DFT-PBEsol gives single-layer TiOCl2 with the NbOI2-type structure (relaxed from a polar start) (remark: the same calculation in r2SCAN+rVV10 missed its lab check) a metal off-centring along the M–O chain axis of 0.187 Å.

DFT-r2SCAN predicts that an NbOI2-type monolayer of HfOF2 (relaxed from a polar start) (remark: the same calculation in r2SCAN+rVV10 missed its lab check; it has no polar well) has a metal off-centring along the M–O chain axis of 0.000 Å.